1. the reaction CH3CH(CH3)CH2CH(CH3)CH3* → CH3CH(CH3)CH2C(CH3)CH3* + H* on Ru(10-15): harmonic transition-state theory on r2SCAN+rVV10//rev-vdW-DF2 (remark: the same calculation in rev-vdW-DF2 missed its lab check on barriers) log10 k_fwd (s⁻¹) at 200 °C 7.1, log10 k_fwd (s⁻¹) at 300 °C 8.1, log10 k_fwd (s⁻¹) at 400 °C 8.8, log10 of the backward rate constant in site⁻¹ s⁻¹ at 300 °C and unit coverages 5.2, log10 of the fraction of gas-phase collisions with the surface that lead to reaction at 300 °C 0.0
2. Al(C2H5)Br(ads) → AlBr(ads) + C2H5(ads) on γ-TiAl(110) with Al termination: harmonic transition-state theory on rev-vdW-DF2 (remark: this method missed its lab check on barriers) log10 k_fwd (s⁻¹) at 200 °C 8.0, log10 k_fwd (s⁻¹) at 300 °C 8.7, log10 k_fwd (s⁻¹) at 400 °C 9.2, log10 of the backward rate constant in site⁻¹ s⁻¹ at 300 °C and unit coverages 11.6